Computed values

Crystal	Space group	Method	Site magnetic moment (max.) [μ_B]	μ_0M [T]	Unsigned degree of spin polarisation at E_F [%]	Lowest energy among non-FM spin configurations, referenced to FM [meV per magnetic atom]
VRhPt	Cmmm, No. 65	r2SCAN	1.30	0.00	0.0	-3